Computed values

[r2SCAN+rVV10 with HSE06 band edges] Ta(110) on Ta2O5(110) (B-type pentoxide structure): n-type barrier height = 0.669 eV [experimental value: Ta on Ta2O5: Schottky barrier for electrons 1.1 eV (plasma-anodized film)]
[r2SCAN+rVV10] W(110) on Hf-ended SrHfO3(010) (orthorhombic perovskite structure) (remark: this method failed a lab check: a work of adhesion's change between two substrates): interfacial cleavage energy = 1.81 J/m2, work of adhesion (capped at twice the metal surface energy) = 1.81 J/m2, contact angle = 122 degrees
[r2SCAN+rVV10 with HSE06 band edges] Au(111) [Fm-3m]/BaSrTi2O6(100) [I4mm] [perovskite (110)] contact, lattice match 3 (remark: this method failed a lab check: a barrier's change between two metals on one substrate): n-type barrier height = 0.416 eV, p-type barrier height = 2.89 eV
[r2SCAN+rVV10] P63/mmc Zn(0001) on P63/mmc BN(0001), fit 2: shortest interatomic distance across the interface = 3.35 angstrom, potential step due to the interface dipole = 0.683 eV
[r2SCAN+rVV10 with HSE06 band edges] P63mc GaN(10-10) on Pmc21 AlInN2(110) [wurtzite (10-10)], fit 2: VBO (GaN − AlInN2) = 0.0488 eV, CBO (GaN − AlInN2) = 0.733 eV
[r2SCAN with hybrid band edges] P0.9Al0.1O2.4 in contact with 4H-SiC (remark: a learned potential made the glass): hole barrier height = 1.26 eV
[r2SCAN+rVV10] NbAs2(10-1) [C2/m]/Nb21S8(100) [I4/m] interface: work of separation (WoS) = 2.53 J/m2, shortest interatomic distance across the interface = 2.61 angstrom, work function of NbAs2 minus that of Nb21S8 = 1.12 eV
[r2SCAN+rVV10] MgCl2 on WSe2: binding energy between the layers = 12.0 meV/Å^2, interlayer spacing = 3.56 angstrom, interface dipole barrier = -0.0848 eV